DFT results

## Cl-precovered Mo(321) (7.2 Cl per nm²) with adsorbed BH₃, slab area 1.11 × 10⁻¹⁴ cm² per cell
rev-vdW-DF2 results
remark: the layer rearranges into a higher form than its reference, and a lower one may exist
shortest B–Mo bond length between adsorbate and surface: 2.33 Å
shortest H–Mo bond length between adsorbate and surface: 1.90 Å
longest B-H bond length in the adsorbate: 1.42 Å